Calculated properties

We ran DFT-HSE06 on CuSi4O8N2Cl [P21/m] and found that its calculated minimum direct energy gap is 3.37 eV. We ran AMSET without the carriers' screening of phonons (r2SCAN's bands fitted to HSE06's, with spin-orbit coupling) on Te₅Se [P2/c] (temperature: 300, bands: hse06, carriers: holes, doping: 19) and found that its AMSET-calculated hole mobility μh at 300 K is 39 cm²/Vs, its μh (AMSET, 300 K, second-best axis) is 32 cm²/Vs, its Fröhlich scattering fraction for holes in the impurity-free crystal at 300 K is 70 %, its Fröhlich scattering rate for holes in the pristine material at 300 K is 42.5 per ps, its AMSET-calculated mobility at 300 K for a hole concentration of 10¹⁹ cm⁻³ is 29 cm²/Vs and its electrical conductivity σ computed with AMSET for 10¹⁹ cm⁻³ hole doping at 300 K is 46 S/cm. When the (110) surface plane of zinc-blende Ge₀.₅Si₀.₅ is calculated with DFT-r2SCAN, the surface formation energy is 1.44 J/m2. When BeTaNF₄ [P4/nmm] is calculated with r2SCANh, the formation energy from the elements is -2.81 eV per atom. When Ta₂O₃N [Pn3̄m] is calculated with DFT-r2SCAN, the rigidity modulus is 84 GPa and the Young's modulus E is 232 GPa. We ran Boltzmann equation in r2SCAN+U on FeF4 [C2/c] (temperature: 300) and found that its average phonon linewidth-to-frequency ratio at 300 K from the Boltzmann transport equation with r2SCAN+U is 4.82 % and its off-diagonal share of the phonon thermal conductivity at 300 K in an r2SCAN+U BTE calculation is 42.63 %. When gamma-In2Se3 [P61] is calculated with r2SCAN+rVV10, the net spin moment is 0.00 μB per atom. We ran DFT-r2SCAN on the (112̄8) surface plane of Sc₃NbBe₄Si₄ [P3̄m1] and found that its work function is 4.19 eV.